Calculated properties

Compound  Space group  System  Functional  Remark  Result
a Ge dangling bond (backed by two Si and one Ge) with added H near the interface of SiO2 on relaxed Si0.5Ge0.5(001)  -  0.9 Å into the Si0.5Ge0.5 from interface 1  HISS  one site in one model; shallow levels aren't counted; a lower structure may be missing  thermodynamically stable charge state for all Fermi levels in the Si$_{0.5}$Ge$_{0.5}$ gap 0.00 e
α-cristobalite SiO$_{2}$(101) at a hydroxyl coverage of 4.9 nm⁻² (one OH per silanol Si)  -  reaction O-AlCl2* + OH → O-AlCl(OH)* + Cl (ligand's substitution by a radical; following O-H* + AlCl3 → O-AlCl2* + HCl; the grafted Al is bonded to one O and one OH of the surface), simulation box cross-sectional area: 1.63 nm2  rev-vdW-DF2//r2SCAN+rVV10  not checked against measurements  E(TS) − E(separated reactants) -1.10 eV; backward activation energy from the adsorbed product complex 0.14 eV
PF2 adsorbed on Rh(211)  -  -  optB88-vdW//rev-vdW-DF2  the same calculation in rev-vdW-DF2 missed its lab check  formation energy referenced to gas-phase HF, PH$_{3}$ and H$_{2}$ -3.02 eV
the gas-phase dissociative ionization e⁻ + IrOCl → IrCl + O⁺ + 2 e⁻  -  -  ωB97M-V//ωB97X-D3(BJ)  not checked against measurements  thermochemical threshold E$_{th}$(0 K) 18.72 eV
amorphous Ga-Zn oxide (Ga:Zn = 5:1)  -  Ga atom (bonded to 4 O; 3.06 Å from the defect) at interstitial H (charge +1; as a hydroxyl; nearest metals Ga at 2.4 Å, Zn at 2.4 Å, Ga at 2.6 Å, Ga at 3.1 Å and Ga at 3.2 Å)  LAK on r2SCAN geometries  such values missed their lab check; a learned potential made the glass  ⁷¹Ga C_Q 22.5 MHz
an adlayer of (CH3)3CN on Mo/Si-terminated tetragonal MoSi2(110)  -  1.25 nm² cell  rev-vdW-DF2  -  eΦ at an adsorbate coverage of 3.2 per nm² 3.12 eV; average net Bader charge on each adsorbate at 3.2 nm^-2 -1.41 e
amorphous indium-gallium oxide (1:1 In:Ga)  -  O atom (bonded to 2 In and 1 Ga; 3.38 Å from the defect) at interstitial H (charge -1; as a hydroxyl; nearest metals Ga at 2.4 Å, In at 2.6 Å, In at 2.7 Å, Ga at 2.8 Å and Ga at 2.9 Å)  HSE06 on r2SCAN geometries  such values missed their lab check; a learned potential made the glass; the structure isn't a minimum in HSE06; metals trap two of the electrons, and in HSE06 such forms are almost never as stable as charge +1; includes a lasting rearrangement of the glass  C_Q(¹⁷O) 5.52 MHz
gas-phase dissociative electron attachment e⁻ + GeMeBr2 → GeBr2⁻ + CH3  -  -  r2SCAN-D4//ωB97X-D3(BJ)  not checked against measurements  thermochemical threshold E$_{th}$(0 K) -0.42 eV
GeSi$_{3}$  P$\bar{4}$m2  Ru atom occupying a Ge lattice site, atomically ordered alloy  r²SCAN  may be far off, from a poor partition  Bader charge on Ru for defect charge state q = 0 -1.31 e
TiN  Fm$\bar{3}$m  (211)-oriented surface, N site 0.68 Å under the highest surface atom, optimized 1×1 slab, 15.5 Å thick, cut between layers with spacing d = 0.86 Å, Ti + N termination at both top and bottom  r²SCAN  r2SCAN probably overstates the clean faces' magnetism  z − z$_{bulk}$ (z along the outward surface normal) 0.00 Å; lateral atomic relaxation from the bulk-truncated position 0.05 Å; Bader charge -1.73 e; closest N-Ti contact 1.989 Å; atomic moment μ$_{at}$ 0.02 μB
Σ3 (55$\bar{1}$)/(117)[1$\bar{1}$0] asymmetric tilt boundary in a diamond-cubic C bicrystal  -  -  HSE  not checked against measurements; the boundary was relaxed in a higher electronic state  grain boundary formation energy 3.174 J m⁻²
2H-WS$_{2}$  -  In atom occupying a W lattice site  HSE  not checked against measurements  upper limit of the stable charge-state range 0.00 e; lower end of the stable charge-state range -2 e